When Al$_2$Fe [No. 63] is calculated with DFT (r2SCAN), the permittivity at 633 nm (ε1) is 8.1 and the permittivity at 633 nm (ε2) is 19.
When PdIrMg$_2$ [No. 225] is calculated with DFT (r2SCAN), the permittivity at 633 nm (ε1) is -11 and the permittivity at 633 nm (ε2) is 16.
We ran DFT (r2SCAN) on NiRu2Ir3 [P21/m] and found that its permittivity at 633 nm (ε1) is -28 and its permittivity at 633 nm (ε2) is 44.
We ran DFT (r2SCAN) on Zn$_9$Cu$_2$Sc [No. 141] and found that its permittivity at 633 nm (ε1) is -5.1 and its permittivity at 633 nm (ε2) is 28.
We ran DFT (r2SCAN) on Ga$_4$Rh$_5$Ti [No. 123] and found that its permittivity at 633 nm (ε1) is 6.1 and its permittivity at 633 nm (ε2) is 19.
When NiLaSi$_2$ [No. 65] is calculated with DFT (r2SCAN), the permittivity at 633 nm (ε1) is 1.5 and the permittivity at 633 nm (ε2) is 22.
When Al$_3$V$_2$Ti$_4$C$_3$ [No. 15] is calculated with DFT (r2SCAN), the permittivity at 633 nm (ε1) is 5.9 and the permittivity at 633 nm (ε2) is 17.
We ran DFT (r2SCAN) on MnTiSi [No. 189] and found that its permittivity at 633 nm (ε1) is -1.4 and its permittivity at 633 nm (ε2) is 22.
When NiTaB$_2$ [No. 62] is calculated with DFT (r2SCAN), the permittivity at 633 nm (ε1) is 2.0 and the permittivity at 633 nm (ε2) is 21.
We ran DFT (r2SCAN) on Sc3TlC [Pm-3m] and found that its permittivity at 633 nm (ε1) is 16 and its permittivity at 633 nm (ε2) is 19.
When GaCrMoC [No. 186] is calculated with DFT (r2SCAN), the permittivity at 633 nm (ε1) is 4.6 and the permittivity at 633 nm (ε2) is 20.
When Ga$_2$Zn$_4$La [No. 65] is calculated with DFT (r2SCAN), the permittivity at 633 nm (ε1) is -0.45 and the permittivity at 633 nm (ε2) is 33.
When Sn$_3$Ga$_2$Sr$_3$ [No. 63] is calculated with DFT (r2SCAN), the permittivity at 633 nm (ε1) is 10 and the permittivity at 633 nm (ε2) is 20.
We ran DFT (r2SCAN) on SnPd$_4$Mg$_2$Y [No. 166] and found that its permittivity at 633 nm (ε1) is -8.7 and its permittivity at 633 nm (ε2) is 13.
When MnTaTi [No. 74] is calculated with DFT (r2SCAN), the permittivity at 633 nm (ε1) is -0.25 and the permittivity at 633 nm (ε2) is 30.
We ran DFT (r2SCAN) on AlAu$_2$Cu$_4$ [No. 139] and found that its permittivity at 633 nm (ε1) is -11 and its permittivity at 633 nm (ε2) is 9.8.
When La2Pd4As3Te [P-4m2] is calculated with DFT (r2SCAN), the permittivity at 633 nm (ε1) is 1.5 and the permittivity at 633 nm (ε2) is 15.
We ran DFT (r2SCAN) on Au$_4$Mg$_2$LaCa [No. 123] and found that its permittivity at 633 nm (ε1) is -9.5 and its permittivity at 633 nm (ε2) is 6.8.
When dhcp Y [P63/mmc] is calculated with DFT (r2SCAN), the permittivity at 633 nm (ε1) is -1.3 and the permittivity at 633 nm (ε2) is 16.
When Ga$_2$Pd$_2$MgCa [No. 164] is calculated with DFT (r2SCAN), the permittivity at 633 nm (ε1) is -11 and the permittivity at 633 nm (ε2) is 11.
When GaTi$_6$C$_4$ [No. 63] is calculated with DFT (r2SCAN), the permittivity at 633 nm (ε1) is 7.3 and the permittivity at 633 nm (ε2) is 20.
When Al$_4$Cu$_2$LaSi [No. 25] is calculated with DFT (r2SCAN), the permittivity at 633 nm (ε1) is 2.0 and the permittivity at 633 nm (ε2) is 23.
We ran DFT (r2SCAN) on Pd6Au5Sb [Immm] and found that its permittivity at 633 nm (ε1) is -8.5 and its permittivity at 633 nm (ε2) is 17.
We ran DFT (r2SCAN) on Ga$_2$Zn$_4$Ca$_3$ [No. 12] and found that its permittivity at 633 nm (ε1) is -13 and its permittivity at 633 nm (ε2) is 14.